## Ba3CoPu2O9 (P-3m1)
r2SCAN+U results
Co-projected spin moment magnitude from a calculation with spin-orbit coupling: 2.56 Bohr magnetons
Pu-projected spin moment magnitude from a calculation with spin-orbit coupling: 2.64 Bohr magnetons